{"compound": "GeAsSe", "space_group": "Pnna", "system": "P on Se's site", "method": "DFT-HSE06", "P–Ge nearest-neighbour bond length for charge +1 [angstrom]": 2.31, "P dopant offset from the lattice site at q = +1 [angstrom]": 0.79, "P–Ge nearest-neighbour bond length for charge 0 [angstrom]": 2.30, "P dopant offset from the lattice site at q = 0 [angstrom]": 0.21, "P–Ge nearest-neighbour bond length for charge -1 [angstrom]": 2.26, "P dopant offset from the lattice site at q = -1 [angstrom]": 0.16}